DFT results

r2SCAN run on silver mercury indium sulfide AgHg₂InS₄ (No. 121) finished: formation enthalpy = -0.39 eV atom⁻¹
r2SCAN run on potassium zinc phosphide KZnP (No. 194) finished: formation enthalpy = -0.59 eV atom⁻¹
r²SCAN+rVV10 run on NiP₂S₆Zn (No. 9) finished: formation enthalpy = -0.47 eV atom⁻¹
r²SCAN+U+rVV10 run on CuO₆Sr₃ (No. 14) finished: formation enthalpy = -2.10 eV atom⁻¹
r2SCAN run on HLi₅O₁₂W₃ (No. 2) finished: formation enthalpy = -2.28 eV atom⁻¹
r²SCAN+rVV10 run on ZnBeSe2 (I-42d) finished: formation enthalpy = -0.88 eV atom⁻¹
r2SCAN run on LiAuAl (F-43m) finished: formation enthalpy = -0.38 eV atom⁻¹
r²SCAN+rVV10 run on AlCS₂Ta₂ (No. 194) finished: formation enthalpy = -0.72 eV atom⁻¹
r2SCAN run on potassium copper platinum sulfide KCuPtS₃ (No. 162) finished: formation enthalpy = -0.70 eV atom⁻¹
r²SCAN+rVV10 run on copper beryllium gallium telluride CuBe₂GaTe₄ (No. 82) finished: formation enthalpy = -0.38 eV atom⁻¹
r2SCAN run on magnesium iron germanide MgFe₆Ge₆ (No. 191) finished: formation enthalpy = -0.07 eV atom⁻¹
r2SCAN run on Mg2ScSbO6 (R-3) finished: formation enthalpy = -2.71 eV atom⁻¹
r2SCAN run on Ta3W2Ni4 (P4/mmm) finished: formation enthalpy = -0.24 eV atom⁻¹
r²SCAN+rVV10 run on Cd2Sn2SbAs3 (C2) finished: formation enthalpy = -0.14 eV atom⁻¹
r²SCAN+rVV10 run on calcium magnesium cadmium telluride CaMg₃CdTe₅ (No. 4) finished: formation enthalpy = -1.03 eV atom⁻¹
r2SCAN run on PtZn3 (Cm) finished: formation enthalpy = -0.43 eV atom⁻¹
r2SCAN run on calcium gold zirconium oxide CaAu₂ZrO₄ (No. 13) finished: formation enthalpy = -2.23 eV atom⁻¹
r²SCAN+rVV10 run on zinc indium selenide (No. 227) finished: formation enthalpy = -0.71 eV atom⁻¹
r²SCAN+rVV10 run on Ge₂HfO₆ (No. 15) finished: formation enthalpy = -2.46 eV atom⁻¹
r²SCAN+U+rVV10 run on CaNi7O14 (P-3) finished: formation enthalpy = -0.96 eV atom⁻¹
r2SCAN run on CrO₅P (No. 85) finished: formation enthalpy = -2.07 eV atom⁻¹
r2SCAN run on intermetallic Ni₈Cu₆Zn (No. 164) finished: formation enthalpy = 0.00 eV atom⁻¹
r2SCAN run on AsLu₃Se₃ (No. 214) finished: formation enthalpy = -1.98 eV atom⁻¹
r2SCAN run on MnHfN (P21/m) finished: formation enthalpy = -1.24 eV atom⁻¹
r2SCAN run on In₈P₁₆Sn₄TcZn₃ (No. 115) finished: formation enthalpy = -0.26 eV atom⁻¹
r²SCAN+rVV10 run on KMo₃₅P₂₈Sb₁₄ (No. 174) finished: formation enthalpy = -0.49 eV atom⁻¹
r²SCAN+U+rVV10 run on Cr9Si2O15(CH3)2(BO3) (P-1) finished: formation enthalpy = -1.97 eV atom⁻¹
r2SCAN run on intermetallic Pd₃Tl (No. 194) finished: formation enthalpy = -0.22 eV atom⁻¹
r²SCAN+rVV10 run on magnesium arsenide (No. 12) finished: formation enthalpy = -0.75 eV atom⁻¹; vs experimental value: Mg3As2 (phase not stated): formation enthalpy -440 kJ/mol (298 K, Knudsen effusion mass spectrometry)
r²SCAN+rVV10 run on silver niobium molybdenum sulfide AgNbMoS₄ (No. 63) finished: formation enthalpy = -0.95 eV atom⁻¹
r2SCAN run on RbHf2B6 (Pbcm) finished: formation enthalpy = -0.54 eV atom⁻¹
r2SCAN run on titanium tantalum oxide Ti₂TaO₃ (No. 189) finished: formation enthalpy = -2.49 eV atom⁻¹